When the gas-phase dissociative electron attachment e⁻ + GeH(vinyl) → Ge(vinyl)⁻ + H is calculated with PBE0-D3(BJ)//ωB97X-D3(BJ) (remark: not checked against measurements), the thermochemical threshold energy at 0 K is 1.70 eV.